DFT results

Formula	Method	Remark	Energy of the activated complex relative to the reactant in the gas phase [eV]
SiCl3N(C(CH3)(NCH3))(CH3)* → SiCl2N(C(CH3)(NCH3))(CH3)* + Cl* on the Si-terminated IrSi(011) surface (b < a < c)	RPBE//rev-vdW-DF2	DFT didn't follow the whole path	0.85